Task: estimate the PBEsol ΔSCF on r2SCAN+rVV10 geometries result for a C atom (in C2H5Zn; bonded to 2 H, C and Zn) of the adsorbed product of the step O-H* + ZnEt2 → O-ZnEt* + C2H6 on hydroxylated anatase TiO2(001) surface (4.7 terminal OH/nm²) (coverage 0.78 per nm²) (remark: its lab check passed, but had no case like this; the real surface's full reconstruction is left out; the product may have lower forms).
Answer: C 1s XPS peak position on a binding-energy scale zeroed at the adsorbate-free surface's vacuum level and calibrated with one measured line 289.06 eV

Q: What does PBEsol ΔSCF on r2SCAN+rVV10 geometries give for a C atom (in C2H6GaO; bonded to 2 H, C and Ga) of the adsorbed product of the step O-GaEt2* + H2O → O-GaEt(OH)* + C2H6 (earlier: GaEt3 binds at O-H and loses Et as C2H6) on hydroxylated α-cristobalite SiO2(101) (single silanols, 4.9 OH/nm²) (coverage 0.61 per nm²) (remark: its lab check passed, but had no case like this; the product may have lower forms)?
A: The C 1s XPS peak position on a binding-energy scale zeroed at the adsorbate-free surface's vacuum level and calibrated with one measured line is 290.08 eV.

Task: estimate the r2SCAN ΔSCF on r2SCAN+rVV10 geometries result for a C atom (bonded to H, 2 C and Hf; one of 10 alike) of intact adsorbed HfCp2Cl2 on Mo(110) (clean surface) (coverage 0.89 per nm²) (remark: its lab check passed, but had no case like this; at best metastable, as a reacted form is lower; a charge-transfer final state, so the main line may lie higher).
Answer: EB(C 1s) (EF = 0, calibrated to one experimental line) 285.16 eV

Q: What does r2SCAN ΔSCF on r2SCAN+rVV10 geometries give for a C atom (in C4H10AlO; bonded to H, O and 2 C) of reacted AlMe2(OiPr) (split into C4H10AlO (on Al and Ru) and CH3 (on Ru)) on bare (110) face of RuAl (coverage 1.00 per nm²) (remark: its lab check passed, but had no case like this; other products may be lower)?
A: The EB(C 1s) (EF = 0, calibrated to one experimental line) is 286.65 eV.

Task: estimate the r2SCAN ΔSCF on r2SCAN+rVV10 geometries result for a C atom (in CO; bonded to O, and to 3 Ru of the surface) of reacted W(CO)6 (split into C5O5W (on Ru) and CO (on Ru)) on Ru(0001) (clean surface) (coverage 0.99 per nm²) (remark: its lab check passed, but had no case like this; other products may be lower).
Answer: EB(C 1s) (EF = 0, calibrated to one experimental line) 285.07 eV

Task: estimate the PBEsol ΔSCF on r2SCAN+rVV10 geometries result for a C atom (in CH3; bonded to 3 H, and to Ge of the surface) of reacted AlMe3 (split into C2H6Al (on Ge) and CH3 (on Ge)) on bare Ge(100), with buckled dimers (p(2×2)) (coverage 0.78 per nm²) (remark: its lab check passed, but had no case like this; other products may be lower).
Answer: C 1s XPS peak position on a binding-energy scale zeroed at the adsorbate-free surface's vacuum level and calibrated with one measured line 288.59 eV

Q: What does PBEsol ΔSCF on r2SCAN+rVV10 geometries give for a C atom (in C9H17HfN2; bonded to 3 H and N; one of 4 alike) of the adsorbed product of the step Si-H* + HfCp(NMe2)3 → Si-Hf(C5H5)(NMe2)2* + HNMe2 on H-terminated Si(100)-(2×1) (one H per dimer atom) (coverage 0.85 per nm²) (remark: its lab check passed, but had no case like this; the product may have lower forms)?
A: The C 1s XPS peak position on a binding-energy scale zeroed at the adsorbate-free surface's vacuum level and calibrated with one measured line is 290.69 eV.

Q: What does RPBE ΔSCF on r2SCAN+rVV10 geometries give for a C atom (in C6H15O3Si; bonded to 2 H, O and C; C-O 1.45 Å, C-C 1.51 Å) of reacted Si(OEt)4 (split into C6H15O3Si (on Ir and O) and C2H5O (on Ir)) on p(2×2)-O/Ir(111) (0.25 ML, fcc hollow) (coverage 0.98 per nm²) (remark: its lab check passed, but had no case like this; other products may be lower)?
A: The EB(C 1s) (EF = 0, calibrated to one experimental line) is 285.73 eV.

Task: estimate the PBEsol ΔSCF on r2SCAN+rVV10 geometries result for a C atom (in C3H7AlO; bonded to 3 H and C; one of 2 alike) of the adsorbed product of the step O-H* + O-AlMe(OiPr)* → (O)2Al(OiPr)* + CH4 (earlier: AlMe2(OiPr) monomer binds at O-H and loses Me as CH4) on hydroxylated α-Al2O3(0001) (15.3 bridging OH/nm²) (coverage 0.73 per nm²) (remark: its lab check passed, but had no case like this; the product may have lower forms).
Answer: C 1s XPS peak position on a binding-energy scale zeroed at the adsorbate-free surface's vacuum level and calibrated with one measured line 289.19 eV

Task: estimate the r2SCAN ΔSCF on r2SCAN+rVV10 geometries result for a C atom (bonded to O and Fe; the higher in binding energy of 2 such; one of 2 alike) of gaseous pentacarbonyliron (Fe(CO)5) (isolated molecule).
Answer: C 1s ionization potential (IP, relative to vacuum, aligned to one experimental line) 294.26 eV, C 1s CLS relative to C coordinated to 4 H in an isolated CH4 molecule 3.42 eV, initial-state contribution to the carbon 1s chemical shift from carbon with 4 bonded hydrogen neighbours in CH4 vapour 4.68 eV and C 1s final-state shift (screening part only) vs. C bonded to 4 H in CH4(g) -1.26 eV

Q: What does PBEsol ΔSCF on r2SCAN+rVV10 geometries give for a C atom (bonded to H and 2 C; one of 2 alike) of intact adsorbed thiophene on hydroxylated (-111) surface of monoclinic HfO2 with 2.3 terminal and 2.3 bridging OH groups per nm² (coverage 0.76 per nm²) (remark: its lab check passed, but had no case like this)?
A: The C 1s XPS peak position on a binding-energy scale zeroed at the adsorbate-free surface's vacuum level and calibrated with one measured line is 289.94 eV.

Q: What does r2SCAN ΔSCF on r2SCAN+rVV10 geometries give for a C atom (in C2H3O; bonded to 3 H and C) of reacted acetic acid (split into C2H3O (on N and Si) and OH (on Si)) on clean (0001) surface of β-Si3N4 (coverage 0.67 per nm²) (remark: its lab check passed, but had no case like this; the surface is metastable, as it has a lower form; other products may be lower)?
A: The C 1s XPS peak position on a binding-energy scale zeroed at the adsorbate-free surface's vacuum level and calibrated with one measured line is 291.24 eV.

Q: What does r2SCAN ΔSCF on r2SCAN+rVV10 geometries give for a C atom (in CH3; bonded to 3 H, and to 2 Rh of the surface) of reacted AlMe2Cl (split into CH3AlCl (on Rh) and CH3 (on Rh)) on Rh(111) (clean surface) (coverage 1.01 per nm²) (remark: its lab check passed, but had no case like this; other products may be lower)?
A: The EB(C 1s) (EF = 0, calibrated to one experimental line) is 283.80 eV.

Q: What does PBEsol ΔSCF on r2SCAN+rVV10 geometries give for a C atom (bonded to H and 2 C; one of 5 alike) of intact adsorbed aniline on bare (100) face of MgO (coverage 0.71 per nm²)?
A: The C 1s XPS peak position on a binding-energy scale zeroed at the adsorbate-free surface's vacuum level and calibrated with one measured line is 289.65 eV.

Q: What does r2SCAN ΔSCF on r2SCAN+rVV10 geometries give for a C atom (bonded to 3 F and C; C-F 1.34 to 1.35 Å, C-C 1.52 Å) of intact adsorbed hexafluoroacetylacetone (enol) on pristine (001) facet of C54-type TiSi2 (coverage 0.64 per nm²) (remark: its lab check passed, but had no case like this; the thin slab distorts; the surface is metastable, as it has a lower form)?
A: The EB(C 1s) (EF = 0, calibrated to one experimental line) is 292.44 eV.

Q: What does PBEsol ΔSCF on r2SCAN+rVV10 geometries give for a C atom (bonded to O and Mo; one of 3 alike) of intact adsorbed Mo(CO)6 on bare Co(0001) (coverage 1.19 per nm²) (remark: its lab check passed, but had no case like this; at best metastable, as a reacted form is lower)?
A: The EB(C 1s) (EF = 0, calibrated to one experimental line) is 285.87 eV.

Q: What does HSE06 ΔSCF on r2SCAN+rVV10 geometries give for a C atom (in C2H6N; bonded to 3 H and N; one of 2 alike) of the adsorbed product of the step Hf(NMe2)4 → Hf(NMe2)3* + NMe2* on pristine (-111) facet of m-ZrO2 (coverage 0.75 per nm²) (remark: its lab check passed, but had no case like this; the product may have lower forms)?
A: The C 1s XPS peak position on a binding-energy scale zeroed at the adsorbate-free surface's vacuum level and calibrated with one measured line is 289.77 eV.

Task: estimate the HSE06 ΔSCF on r2SCAN+rVV10 geometries result for a C atom (in C4H10Al; bonded to 3 H and C; C-C 1.53 Å) of reacted AlEt3 (split into C4H10Al (on O) and C2H5 (on Ga)) on amorphous InGaZnO4 with 6.9 OH groups/nm² (coverage 0.86 per nm²) (remark: its lab check passed, but had no case like this; one small patch, and a learned potential made the glass; the surface is metastable, as it has a lower form; other products may be lower).
Answer: C 1s XPS peak position on a binding-energy scale zeroed at the adsorbate-free surface's vacuum level and calibrated with one measured line 289.42 eV

Q: What does HSE06 ΔSCF on r2SCAN+rVV10 geometries give for a C atom (bonded to 2 H, C and Ge; one of 4 alike) of gaseous tetraethylgermane (GeEt4) (isolated molecule)?
A: The C 1s ionization potential (IP, relative to vacuum, aligned to one experimental line) is 289.66 eV and the C 1s CLS relative to C coordinated to 4 H in an isolated CH4 molecule is -1.18 eV.

Q: What does r2SCAN ΔSCF on r2SCAN+rVV10 geometries give for a C atom (bonded to H, N and 2 C; one of 4 alike) of gaseous (N,N'-diisopropylacetamidinato)copper dimer ([Cu(iPr-amd)]2) (isolated molecule) (remark: its lab check passed, but lacked some of these elements)?
A: The C 1s ionization potential (IP, relative to vacuum, aligned to one experimental line) is 290.81 eV, the C 1s CLS relative to C coordinated to 4 H in an isolated CH4 molecule is -0.04 eV, the initial-state contribution to the carbon 1s chemical shift from carbon with 4 bonded hydrogen neighbours in CH4 vapour is 1.31 eV and the C 1s final-state shift (screening part only) vs. C bonded to 4 H in CH4(g) is -1.35 eV.

Q: What does RPBE ΔSCF on r2SCAN+rVV10 geometries give for a C atom (bonded to 3 H and Si; one of 3 alike) of intact adsorbed SiMe3(OMe) on W(110) (clean surface) (coverage 0.88 per nm²) (remark: its lab check passed, but had no case like this; the hole is probably overscreened in this small cell; a charge-transfer final state, so the main line may lie higher)?
A: The EB(C 1s) (EF = 0, calibrated to one experimental line) is 285.25 eV.

Task: estimate the RPBE ΔSCF on r2SCAN+rVV10 geometries result for a C atom (in C6H18N3Si; bonded to 3 H and N; one of 6 alike) of reacted SiH(NMe2)3 (split into C6H18N3Si (on Si) and H (on Ni)) on clean NiSi(010) surface (indexed in Pnma with b as the shortest axis) (coverage 0.89 per nm²) (remark: its lab check passed, but had no case like this; the thin slab distorts; the surface is metastable, as it has a lower form; other products may be lower; the hole is probably overscreened in this small cell).
Answer: EB(C 1s) (EF = 0, calibrated to one experimental line) 285.97 eV

Q: What does r2SCAN ΔSCF give for a C atom (bonded to 5 Ta at 2.16 to 2.31 Å; in the electrode's outer plane) in a stack of TaC(001)/monoclinic HfO2(001)/TaC(001) (remark: atoms' shifts narrowly missed their lab check; one small model of the interface)?
A: The EB(C 1s) relative to EF, calibrated to one measured peak is 282.35 eV and the C 1s binding energy shift relative to the average peak position in the electrode interior is -0.65 eV.

Q: What does r2SCAN ΔSCF on r2SCAN+rVV10 geometries give for a C atom (in CO; bonded to O, and to Co of the surface) of reacted Mo(CO)6 (split into C5MoO5 (on Co and Si) and CO (on Co)) on clean Si-Co-Si trilayer-terminated CoSi2(111) (coverage 0.91 per nm²) (remark: its lab check passed, but had no case like this; other products may be lower)?
A: The EB(C 1s) (EF = 0, calibrated to one experimental line) is 285.98 eV.

Q: What does RPBE ΔSCF on r2SCAN+rVV10 geometries give for a C atom (bonded to 2 H and 2 C) of gaseous propane (C3H8) (isolated molecule)?
A: The C 1s ionization potential (IP, relative to vacuum, aligned to one experimental line) is 290.64 eV and the C 1s CLS relative to C coordinated to 4 H in an isolated CH4 molecule is -0.20 eV.

Task: estimate the PBEsol ΔSCF on r2SCAN+rVV10 geometries result for a C atom (in C5H13AlO; bonded to 3 H and Al; one of 2 alike) of reacted AlMe2(OiPr) (inserted into a surface Ge-Si bond) on H/Si0.5Ge0.5(100)-(2×1) with two H per dimer, one on each atom (coverage 0.82 per nm²) (remark: its lab check passed, but had no case like this; one random arrangement of the alloy; other products may be lower).
Answer: C 1s XPS peak position on a binding-energy scale zeroed at the adsorbate-free surface's vacuum level and calibrated with one measured line 288.03 eV

Task: estimate the RPBE ΔSCF on r2SCAN+rVV10 geometries result for a C atom (in C3H5O2; bonded to 2 O and C) of reacted EtCOOH (split into C3H5O2 (on Ta) and H (on Ta)) on bare cubic TaN(100), distorted (coverage 0.65 per nm²) (remark: its lab check passed, but had no case like this; the thin slab distorts; the surface is metastable, as it has a lower form; the slab is probably too thin, so it may be 0.4 eV off; other products may be lower).
Answer: EB(C 1s) (EF = 0, calibrated to one experimental line) 287.39 eV

Task: estimate the HSE06 ΔSCF on r2SCAN+rVV10 geometries result for a C atom (bonded to 3 H and C; C-C 1.52 Å; one of 6 alike) of gaseous (tert-butylimido)tris(diethylamido)tantalum (Ta(NtBu)(NEt2)3) (isolated molecule) (remark: its lab check passed, but lacked some of these elements).
Answer: C 1s ionization potential (IP, relative to vacuum, aligned to one experimental line) 290.02 eV and C 1s CLS relative to C coordinated to 4 H in an isolated CH4 molecule -0.82 eV

Q: What does PBEsol ΔSCF on r2SCAN+rVV10 geometries give for a C atom (bonded to H, C and N; 3.0 Å above the adsorbate-free surface's top heavy atom) of intact adsorbed imidazole on Cu(111) (clean surface) (coverage 1.14 per nm²) (remark: its lab check passed, but had no case like this; the hole is probably overscreened in this small cell)?
A: The EB(C 1s) (EF = 0, calibrated to one experimental line) is 285.79 eV.